Simulation summary

hybrid DFT (HSE06) gives the Gd_Pb defect in PbZrO3 (lead(II) zirconate) (Pbam, #55) (Wyckoff position 4h, coordinated by 8 O at 2.73 Å on average) a nearest-neighbour distance dNN of Gd (neighbour: O), charge +1 of 2.39 Å, a Δr(Gd) from the lattice site, q = +1 of 0.04 Å, a nearest-neighbour distance dNN of Gd (neighbour: O), charge -1 of 2.28 Å and a Δr(Gd) from the lattice site, q = -1 of 0.07 Å.